| compound | space group | theory | remark | ΔH_f [eV per atom] |
|---|---|---|---|---|
| orthorhombic MoW2 | Cmme | PET-OMat-S (machine-learned potential) | - | 0.0 |
| monoclinic Na2H2ClF3 | Pm | r2SCAN+D3(BJ)-ATM | - | -2.1 |
| trigonal Ga4B2As3Sb3 | P3m1 | r2SCAN+SOC | - | 0.1 |
| Ba2SrZnS4 | Cmmm | GGA-PBEsol | - | -1.6 |
| monoclinic K2H2Se | C2/c | HSE | - | -0.7 |
| tetragonal Y3Ir2Au | P4/mmm | GGA-PBEsol | - | -0.8 |
| Sr2AgCuSe4 | C2/m | r²SCAN | - | -1.1 |
| hexagonal TiNiP | P-6m2 | PET-OMat-S (machine-learned potential) | - | -0.9 |
| tetragonal NaLi2SeCl | I4mm | HSE | - | -1.5 |
| In3Al2P4As | R3m | optB88-vdW | doubtful: it includes the strain energy of another functional's geometry | -0.4 |
| tetragonal Cs2Rb2OI2 | I4/mmm | GGA-PBEsol | - | -1.4 |
| orthorhombic La4Zn4Ge2InSn | Imm2 | r²SCAN | - | -0.7 |
| cubic VFe3 | Pm-3m | DFT-LDA | - | -0.2 |
| tetragonal LiCa2BiO | P4/mmm | MACE-MPA-0 (machine-learned potential) | - | -1.7 |
| trigonal Hf2Ti3MoN6 | P-3m1 | GGA-PBEsol | - | -1.6 |
| RbAg2Cl3 | Immm | SevenNet-l3i5 (machine-learned potential) | - | -1.0 |
| orthorhombic TiAg2 | Cmmm | PET-OMat-S (machine-learned potential) | - | 0.1 |
| tetragonal NbTi2Ru3 | P4/mmm | revTPSS | doubtful: it includes the strain energy of another functional's geometry | -0.6 |
| orthorhombic ordered In0.75Ga0.25Sb | Amm2 | r2SCAN+D3(BJ)-ATM | - | -0.2 |
| trigonal TaWN2 | P31m | DFT-LDA | doubtful: it includes the strain energy of another functional's geometry | -1.2 |
| tetragonal Cs2BaH4 | I4/mmm | OFR2 | - | -0.3 |
| monoclinic Na2LiI3Br6 | C2/m | PET-OMat-S (machine-learned potential) | - | -1.0 |
| tetragonal CaCu2SiO4 | I-42m | HSE | doubtful: it relaxed to a cell whose proportions differ from the given one's by over 8% | -2.0 |
| orthorhombic YNi4Ge | Cmmm | optB88-vdW | doubtful: it includes the strain energy of another functional's geometry | -0.5 |